Calculated properties

- BaSr₃Ga (No. 12): DFT-r2SCAN (remark: metallic, and in good metals electrons carry most of the heat) ratio of bulk to shear moduli (K/G) 2.19, longitudinal wave speed cL 2.73 km s⁻¹, transverse sound velocity 1.45 km s⁻¹, Debye-averaged speed of sound 1.62 km s⁻¹, θD 135 K, minimal lattice thermal conductivity (k_min) 0.24 W/mK
- Y2MnO4(AsO4) (I-4m2): r2SCAN+U ratio of bulk to shear moduli (K/G) 2.49, longitudinal wave speed cL 6.77 km s⁻¹, transverse sound velocity 3.46 km s⁻¹, Debye-averaged speed of sound 3.87 km s⁻¹, θD 489 K, minimal lattice thermal conductivity (k_min) 1.4 W/mK
- C₁₀H₁₄CoN₈O₂ (No. 2): r2SCAN+rVV10 ratio of bulk to shear moduli (K/G) 2.33, longitudinal wave speed cL 4.05 km s⁻¹, transverse sound velocity 2.12 km s⁻¹, Debye-averaged speed of sound 2.37 km s⁻¹, θD 332 K, minimal lattice thermal conductivity (k_min) 1.0 W/mK
- In₂(N₂H₆)F₈·2H₂O (No. 2): r2SCAN+rVV10 ratio of bulk to shear moduli (K/G) 2.52, longitudinal wave speed cL 4.94 km s⁻¹, transverse sound velocity 2.52 km s⁻¹, Debye-averaged speed of sound 2.82 km s⁻¹, θD 401 K, minimal lattice thermal conductivity (k_min) 1.3 W/mK
- Y₃InO (No. 15): DFT-r2SCAN (remark: metallic, and in good metals electrons carry most of the heat) ratio of bulk to shear moduli (K/G) 2.05, longitudinal wave speed cL 4.44 km s⁻¹, transverse sound velocity 2.41 km s⁻¹, Debye-averaged speed of sound 2.69 km s⁻¹, θD 278 K, minimal lattice thermal conductivity (k_min) 0.62 W/mK
- Ti₅P₂Te₄ (No. 166): r2SCAN+rVV10 (remark: metallic, and in good metals electrons carry most of the heat) ratio of bulk to shear moduli (K/G) 1.68, longitudinal wave speed cL 4.31 km s⁻¹, transverse sound velocity 2.48 km s⁻¹, Debye-averaged speed of sound 2.75 km s⁻¹, θD 300 K, minimal lattice thermal conductivity (k_min) 0.69 W/mK
- LaNi₄Bi₁₂ (No. 204): r2SCAN+rVV10 (remark: metallic, and in good metals electrons carry most of the heat) ratio of bulk to shear moduli (K/G) 3.35, longitudinal wave speed cL 3.06 km s⁻¹, transverse sound velocity 1.41 km s⁻¹, Debye-averaged speed of sound 1.59 km s⁻¹, θD 160 K, minimal lattice thermal conductivity (k_min) 0.37 W/mK
- TiMnNiAl (F-43m): DFT-r2SCAN ratio of bulk to shear moduli (K/G) 1.56, longitudinal wave speed cL 7.44 km s⁻¹, transverse sound velocity 4.37 km s⁻¹, Debye-averaged speed of sound 4.85 km s⁻¹, θD 623 K, minimal lattice thermal conductivity (k_min) 1.7 W/mK
- NaBS₂O₈ (No. 13): DFT-r2SCAN ratio of bulk to shear moduli (K/G) 1.98, longitudinal wave speed cL 4.73 km s⁻¹, transverse sound velocity 2.60 km s⁻¹, Debye-averaged speed of sound 2.89 km s⁻¹, θD 369 K, minimal lattice thermal conductivity (k_min) 1.0 W/mK
- PuNi3-type YNi₃: DFT-r2SCAN (remark: metallic, and in good metals electrons carry most of the heat) ratio of bulk to shear moduli (K/G) 2.42, longitudinal wave speed cL 5.36 km s⁻¹, transverse sound velocity 2.77 km s⁻¹, Debye-averaged speed of sound 3.10 km s⁻¹, θD 381 K, minimal lattice thermal conductivity (k_min) 1.0 W/mK
- Sc₃SnO (No. 221): DFT-r2SCAN (remark: metallic, and in good metals electrons carry most of the heat) ratio of bulk to shear moduli (K/G) 3.28, longitudinal wave speed cL 5.44 km s⁻¹, transverse sound velocity 2.53 km s⁻¹, Debye-averaged speed of sound 2.85 km s⁻¹, θD 328 K, minimal lattice thermal conductivity (k_min) 0.87 W/mK
- NbVCTe₂ (No. 156): r2SCAN+rVV10 (remark: metallic, and in good metals electrons carry most of the heat) ratio of bulk to shear moduli (K/G) 1.49, longitudinal wave speed cL 3.99 km s⁻¹, transverse sound velocity 2.38 km s⁻¹, Debye-averaged speed of sound 2.63 km s⁻¹, θD 296 K, minimal lattice thermal conductivity (k_min) 0.69 W/mK
- ordered SnTe₀.₂₅Se₀.₇₅ (No. 6): r2SCAN+rVV10 ratio of bulk to shear moduli (K/G) 1.54, longitudinal wave speed cL 2.98 km s⁻¹, transverse sound velocity 1.76 km s⁻¹, Debye-averaged speed of sound 1.95 km s⁻¹, θD 190 K, minimal lattice thermal conductivity (k_min) 0.39 W/mK
- K₄Zn₂GeSi (No. 38): DFT-r2SCAN ratio of bulk to shear moduli (K/G) 1.92, longitudinal wave speed cL 3.49 km s⁻¹, transverse sound velocity 1.93 km s⁻¹, Debye-averaged speed of sound 2.15 km s⁻¹, θD 205 K, minimal lattice thermal conductivity (k_min) 0.42 W/mK
- Sr₃Cu₂Sn₄ (No. 12): DFT-r2SCAN (remark: metallic, and in good metals electrons carry most of the heat) ratio of bulk to shear moduli (K/G) 1.69, longitudinal wave speed cL 3.86 km s⁻¹, transverse sound velocity 2.22 km s⁻¹, Debye-averaged speed of sound 2.47 km s⁻¹, θD 239 K, minimal lattice thermal conductivity (k_min) 0.49 W/mK
- V₃WMo₃ (No. 11): DFT-r2SCAN (remark: metallic, and in good metals electrons carry most of the heat) ratio of bulk to shear moduli (K/G) 2.81, longitudinal wave speed cL 5.99 km s⁻¹, transverse sound velocity 2.94 km s⁻¹, Debye-averaged speed of sound 3.30 km s⁻¹, θD 402 K, minimal lattice thermal conductivity (k_min) 1.1 W/mK
- Zr₄VN₄ (No. 87): DFT-r2SCAN (remark: metallic, and in good metals electrons carry most of the heat) ratio of bulk to shear moduli (K/G) 1.51, longitudinal wave speed cL 7.40 km s⁻¹, transverse sound velocity 4.39 km s⁻¹, Debye-averaged speed of sound 4.86 km s⁻¹, θD 620 K, minimal lattice thermal conductivity (k_min) 1.7 W/mK
- Zr₃NbSn₂C₂ (No. 156): DFT-r2SCAN (remark: metallic, and in good metals electrons carry most of the heat) ratio of bulk to shear moduli (K/G) 1.77, longitudinal wave speed cL 5.80 km s⁻¹, transverse sound velocity 3.29 km s⁻¹, Debye-averaged speed of sound 3.66 km s⁻¹, θD 420 K, minimal lattice thermal conductivity (k_min) 1.0 W/mK
- CsPdCl₃ (No. 72): r2SCAN+rVV10 ratio of bulk to shear moduli (K/G) 2.45, longitudinal wave speed cL 2.62 km s⁻¹, transverse sound velocity 1.35 km s⁻¹, Debye-averaged speed of sound 1.51 km s⁻¹, θD 145 K, minimal lattice thermal conductivity (k_min) 0.31 W/mK
- MnFeSbO₆ (No. 102): r2SCAN+U ratio of bulk to shear moduli (K/G) 1.94, longitudinal wave speed cL 7.98 km s⁻¹, transverse sound velocity 4.41 km s⁻¹, Debye-averaged speed of sound 4.91 km s⁻¹, θD 669 K, minimal lattice thermal conductivity (k_min) 2.0 W/mK
- Cu₃Co₄ZrO₁₂ (No. 204): r2SCAN+U (remark: metallic, and in good metals electrons carry most of the heat) ratio of bulk to shear moduli (K/G) 2.00, longitudinal wave speed cL 7.88 km s⁻¹, transverse sound velocity 4.32 km s⁻¹, Debye-averaged speed of sound 4.81 km s⁻¹, θD 693 K, minimal lattice thermal conductivity (k_min) 2.1 W/mK
- K₆Na₁₅Tl₁₈H (No. 200): DFT-r2SCAN ratio of bulk to shear moduli (K/G) 1.40, longitudinal wave speed cL 2.45 km s⁻¹, transverse sound velocity 1.49 km s⁻¹, Debye-averaged speed of sound 1.64 km s⁻¹, θD 157 K, minimal lattice thermal conductivity (k_min) 0.31 W/mK
- Ca₂BiMnO₆ (No. 11): r2SCAN+U ratio of bulk to shear moduli (K/G) 2.07, longitudinal wave speed cL 6.13 km s⁻¹, transverse sound velocity 3.32 km s⁻¹, Debye-averaged speed of sound 3.71 km s⁻¹, θD 475 K, minimal lattice thermal conductivity (k_min) 1.3 W/mK
- Au₂InSn (No. 59): DFT-r2SCAN (remark: metallic, and in good metals electrons carry most of the heat) ratio of bulk to shear moduli (K/G) 3.80, longitudinal wave speed cL 3.20 km s⁻¹, transverse sound velocity 1.41 km s⁻¹, Debye-averaged speed of sound 1.59 km s⁻¹, θD 168 K, minimal lattice thermal conductivity (k_min) 0.42 W/mK